## clean m-HfO<sub>2</sub>(-111), surface Hf atom (bonded to 6 O, and to N of the adsorbate; 0.8 Å below the adsorbate-free surface's top heavy atom; one of 2 alike) beside intact adsorbed Ta(NMe2)5, at a coverage of 0.76/nm²
r2SCAN+rVV10 results
remark: partly dissociated, with a bond stretched by over 18%
min. Hf-O bond distance: 2.10 Å
d<sub>max</sub>(Hf–O): 2.19 Å
interatomic distance of the Hf-N bond (substrate to adsorbate): 2.31 Å